1. Ag2SiSn (P4/mmm), on the lattice of Ag2GaSn: DFT-PBEsol (remark: doubtful) average Fermi velocity 10.16 10⁵ m/s